compound; space group; method; remark; formation energy [eV/atom]
UPtIn; P-62m; DFT (PBEsol); -; -0.4
TiSn3S7Te; P3m1; hybrid DFT (HSE06); doubtful: it includes the strain energy of another functional's geometry; -0.6
double perovskite Sr2AlTaO6; Fm-3m; RPA@r2SCAN; -; -3.4
MnPt2Co; I4/mmm; SevenNet-l3i5 (machine-learned potential); not the ground state; -0.2
Ba4Au8SnBiAs6; I-42m; DFT (PBEsol); -; -0.6
AgSnBi; P-43m; WC; doubtful: it includes the strain energy of another functional's geometry; 0.0
Zn3STe2; C222; MACE-MPA-0 (machine-learned potential); -; -0.4
Sr2Si3O8; C2/m; MS2; doubtful: it includes the strain energy of another functional's geometry; -2.9
ZrHfGa4; P6/mmm; DFT (PBEsol); -; -0.5
C18H14O2S2; P-1; r2SCAN+D3(BJ); -; -0.1
TaRuP; Pnma; DFT (r2SCAN); -; -0.8
Pb2Sn2STe3; P4mm; DFT (PBEsol); -; -0.3